r2SCAN with semicore states predicts that an In atom (bonded to 6 O at 2.06 to 2.33 Å) (the higher in coupling of 2 such) in a-In–Ga–Zn–O with cation ratio In:Ga:Zn = 4:1:1 (pristine, quenched model 4) (remark: such values missed their lab check, which had only other elements; a learned potential made the glass) has a quadrupole coupling constant C_Q of ¹¹⁵In of 110 MHz.
r2SCAN predicts that the asymmetric 43.1° grain boundary (3 -15 5)/(13 -9 3) (Σ37) in L12 Al3Sc has a largest interstitial void radius (void center to nearest nucleus) of 2.38 Å.
RPBE//rev-vdW-DF2 predicts that the reaction CCHO* → HCO* + C* on Ir(111) has an activation barrier relative to the adsorbed reactant of 0.99 eV.
r2SCAN gives tetragonal (P42/nmc) ZrO2 with Al on 6.25% of the cation sites and compensating vacancies on 1.56% of the O sites (clamped to the polar phase's (001) plane at -2% biaxial strain, in its own lowest orientation, one quasi-random Zr30Al2O63 cell) (remark: not checked against measurements) an ε_∞ (mean) of 4.96.
rev-vdW-DF2//r2SCAN+rVV10 gives the etch step (*O)Si(CH3)3 + HF(g) + NH3(g) → (*O)SiF(CH3)2 + CH4(g) + NH3(g) (HF replacing CH3, with NH3 as the proton's relay) on (101) surface of α-cristobalite SiO2 bearing 2.4 trimethylsiloxy and 2.4 OH groups per nm² (1.63 nm² slab cell) (remark: r2SCAN+rVV10 missed its lab check on barriers; a higher saddle may lie on the way) an intrinsic activation energy (relative to the adsorbed reactant) of 2.19 eV, a transition state energy with respect to the separated reactants of 0.71 eV and an E_TS − E_products(ads) of 3.10 eV.
HSE06+rVV10 on r2SCAN+rVV10 geometries predicts that isolated Mo atom on substrate-free 1H-MoTe2 single layer with a through-thickness Te divacancy, one Te atom missing from each face at the same lateral site (remark: the same calculation in r2SCAN+rVV10 missed its lab check; the top is a crossing of two electronic states) has an E_TS − E_free atom for penetration through the sheet of -3.70 eV and an energy at the top of the pass-through path measured from the adatom state on the pristine monolayer of -2.53 eV.
r2SCAN ΔSCF on r2SCAN+rVV10 geometries gives a Cl atom (in Cl3MoO; bonded to Mo, and to 3 W of the surface) of the adsorbed product of the step MoOCl4 → MoOCl3* + Cl* on adsorbate-free W (110) facet (at a coverage of 0.88/nm²) (remark: not checked against measurements; not fully relaxed in its magnetic state; the product may have lower forms) a Cl 2p3/2 binding energy plus the adsorbate-free surface's work function minus the 2p3/2 binding energy of Cl bonded to Mo in gaseous MoOCl4 of -1.25 eV, an initial-state term of ΔE_B(Cl 2p3/2) relative to Cl attached to Mo in MoOCl4 gas, after adding the work function Φ of the adsorbate-free surface of 1.17 eV and a Cl 2p3/2 BE shift due to final-state effects, referenced to Cl bound to Mo in MoOCl4 vapor (WF of the adsorbate-free surface added to the BE) of -2.42 eV.
B3LYP-D4/C-PCM gives the first transition state in the aqueous cleavage of the Si-O bond of Si(OH)2-O in the ring Si(OH)2O(SiH2O)2 (a cluster model of strained SiO2) by F⁻ (3 further explicit waters, etchant at 1 mol/L, associative path; at this point: Si-F forms) a Si–O distance to the leaving group of 1.647 Å, a magnitude of the imaginary wavenumber of 151 1/cm, a forming Si–F bond distance of 2.239 Å and a ∠(forming bond, bond to LG) of 81 deg.
ωB97M-V/SMD//B3LYP-D4 with 12 explicit outer waters predicts that ligand exchange between [TeOF(OH)4]⁻ and HF yielding [TeOF2(OH)3]⁻ and H2O in aqueous solution (remark: not checked against measurements, and ωB97M-V/SMD's mean absolute error on binding constants is 1.8 log units) has a log10(K_eq) at T = 25 °C of -0.2 and a standard Gibbs energy of reaction (Δ_rG°) at 25 °C of 1.0 kJ/mol.
a collision-limit estimate on ωB97M(2)//PBE0-D3(BJ) predicts that the gas-phase reaction InCl2(OH) → InCl(OH) + Cl (remark: not checked against measurements) has a common logarithm of an upper bound on the high-pressure-limit rate constant in s⁻¹ at 200 °C of -23.4, a common logarithm of an upper bound on the high-pressure-limit rate constant in s⁻¹ at 300 °C of -16.4 and a common logarithm of an upper bound on the high-pressure-limit rate constant in s⁻¹ at 400 °C of -11.4.
r2SCAN+rVV10 predicts that the reaction SiH4(g) + Cl* → H* + SiH3Cl(g) (exchange with a surface group; the two bonds swap partners) at a surface Si atom on Cl/Si(111) (in-plane supercell area 1.15 nm²) has a ΔZPE‡ (transition state minus adsorbed state) of 0.01 eV, a ZPE correction to the transition state energy, referenced to the separated reactants of 0.03 eV, a ZPE(adsorbed state before reaction) − ZPE(separated reactants) of 0.02 eV and a ΔZPE of reaction (separated reactants → separated products) of 0.03 eV.
PBEsol predicts that random substitution of nitrogen by hydrogen in titanium nitride TiN (Fm-3m) (N-site fraction 24%, overall site fraction 12.0/100) has an electronic density of states at the Fermi energy, N(E_F) of 0.42 states/(eV atom).
LAK + Boltzmann transport with a constant mean free path gives the zirconium ruthenium carbide ZrRu3C (Pm-3m) (r2SCAN-relaxed structure) (remark: the same calculation in r2SCAN missed its lab check; the mean Hall coefficient's sign depends on the scattering that is assumed) an ordinary low-field Hall coefficient R_H at 295 K (negative for electrons) of -0.360 ×10⁻¹⁰ m³/C.
ωB97X-D3(BJ) predicts that gaseous S(OH)(OiPr)⁻ (doublet, rearranged, anion of: hydroxo(isopropoxo)sulfur) has a stockholder (Hirshfeld) charge on S of -0.36 e and a Hirshfeld atomic spin population of sulfur of 0.64.
binary-encounter-Bethe (BEB) theory on Hartree-Fock orbitals with an ωB97M-V threshold predicts that gaseous CoF(OH) (name: fluoro(hydroxo)cobalt) (remark: not checked against measurements; its ionization threshold is unsure; Hartree-Fock's electronic state may differ from DFT's) has a Maxwellian-averaged ionization rate coefficient at an electron temperature of 2 eV of 6.4e-17 m³/s, a Maxwellian-averaged ionization rate coefficient at an electron temperature of 3 eV of 6.2e-16 m³/s, a Maxwellian-averaged ionization rate coefficient at an electron temperature of 5 eV of 4.8e-15 m³/s and a Maxwellian-averaged ionization rate coefficient at an electron temperature of 10 eV of 2.9e-14 m³/s.
r2SCAN predicts that a Ga atom (neighbours O at 1.82, 1.84, 1.87 and 1.89 Å; nearest metal Zn at 2.96 Å; 6.97 Å from the defect) at an O vacancy (charge +1; the missing O was bonded to 2 Ga and 1 Zn; nearest metals Zn at 2.0 Å, Ga at 2.3 Å, Ga at 2.4 Å, Ga at 3.0 Å and In at 3.4 Å) in a-In–Ga–Zn–O with cation ratio In:Ga:Zn = 1:3:2 (remark: a learned potential made the glass; this form is never the stable one in HSE06) has a s-orbital spin population in the atom's PAW sphere of 0.002 electrons, a p-projected spin density integrated over the atomic PAW sphere of 0.001 electrons and a l = 2 spin population in the atom's PAW augmentation sphere of 0.001 electrons.